Computed values

B3LYP-D4/C-PCM with no outer waters gives the [Mn(C2O4)2(H2O)2]²⁻ anion in water (distorted octahedral, sextet, ligand bound by 4 carboxyl O; ligand, in any protonation state: oxalate) a shortest bond length from Mn to the ligand's carboxyl O of 2.164 Å, a longest bond length from Mn to the ligand's carboxyl O of 2.172 Å and a bond length from Mn to water of 2.278 Å.